Crystal & Space group & System & Theory & H adsorption energy (r2SCAN) [eV] & CO adsorption energy (r2SCAN) [eV] & r²SCAN adsorption energy difference ΔE_H − ΔE_CO [eV] \\
\hline
Sn10Ga3Zn3Ni8 & P2 & (111) surface plane & r2SCAN & -0.41 & -1.73 & 1.32 \\